Task: estimate the optB88-vdW//rev-vdW-DF2 result for H2O on acac-precovered Mo(321) (1.8 acac/nm²) (1.67 nm² cell, acac: acetylacetonate) (remark: the same calculation in rev-vdW-DF2 missed its lab check on clean surfaces; the layer has a lower arrangement that the search missed; the clean surface's cell may differ in width).
Answer: change in adsorption energy from the clean surface (positive if weaker) 0.11 eV

Task: estimate the r2SCAN+rVV10//rev-vdW-DF2 result for HI on acac-precovered Ir(111) (3.1 acac/nm²) (1.61 nm² cell, acac: acetylacetonate) (remark: the same calculation in rev-vdW-DF2 missed its lab check on clean surfaces; an adsorbed state may be short-lived; the layer has a lower arrangement that the search missed; the search may have missed a lower arrangement of the layer; the clean surface was searched harder than the layer; the clean surface's cell may differ in width; it binds differently on the clean surface).
Answer: change in adsorption energy from the clean surface (positive if weaker) 0.57 eV

Q: What does RPBE//rev-vdW-DF2 give for HCO on EtCp-precovered Rh(211) (1.7 EtCp/nm²) (slab area 1.78 × 10⁻¹⁴ cm² per cell) (remark: the same calculation in rev-vdW-DF2 missed its lab check on clean surfaces; the clean surface's cell may differ in width)?
A: The change in adsorption energy from the clean surface (positive if weaker) is -0.37 eV.

Task: estimate the rev-vdW-DF2 result for COOH(ads) on Ru(0001) at a preadsorbed dmpd coverage of 1.3 nm⁻² (1.59 nm² cell, dmpd: 2,4-dimethylpentadienyl) (remark: this method missed its lab check on clean surfaces; the clean surface's cell may differ in width).
Answer: change in adsorption energy from the clean surface (positive if weaker) -0.05 eV